DFT results

trigonal NbSn3Se8 [P-3m1, #164] by hybrid DFT (HSE06) => average DOS within approximately ±0.4 eV of the Fermi level 0.155 states/eV per atom
tetragonal Ta8Nb2MnMo [I4/mmm, #139] by rVV10 => average DOS within approximately ±0.4 eV of the Fermi level 1.056 states/eV per atom
monoclinic W5S8 [C2/m, #12] by DFT (r2SCAN) => average DOS within approximately ±0.4 eV of the Fermi level 0.476 states/eV per atom
Ti4Nb4Mo4CoCu3 [P-43m] by DFT-PBEsol => average DOS within approximately ±0.4 eV of the Fermi level 0.893 states/eV per atom, degree of spin polarisation around EF -0.32 %, largest local spin magnetic moment μ_spin 0.793 Bohr magnetons
orthorhombic ZrPb2 [Fddd, #70] by WC => average DOS within approximately ±0.4 eV of the Fermi level 0.647 states/eV per atom
orthorhombic Ir4SiGe [Pmn21, #31], +5.4% [100]/[001] shear strain by DFT-PBEsol => average DOS within approximately ±0.4 eV of the Fermi level 0.514 states/eV per atom, E(ε) − E(0) 14.05 meV atom⁻¹, stress in shear 6.008 GPa
triclinic C6H12AgN2O8 [P-1, #2] by r2SCAN+D3(BJ) => average DOS within approximately ±0.4 eV of the Fermi level 0.097 states/eV per atom
tetragonal InGaAlTe4 [I-4, #82] by hybrid DFT (HSE06) => average DOS within approximately ±0.4 eV of the Fermi level 0.235 states/eV per atom